Simulation summary

Formula & Space group & Functional & Result \\
\hline
Mg$_{2}$Si$_{5}$N$_{8}$ & Cc & r2SCAN & calculated density 2.97 g/cc; signed distance to the hull of all other phases (positive above) 56 meV atom⁻¹; cohesive energy of the solid 5.61 eV atom⁻¹ \\
BiCu$_{3}$SnS$_{4}$ & P1 & r2SCAN+rVV10 & ΔH$_{f}$ -0.36 eV atom⁻¹ \\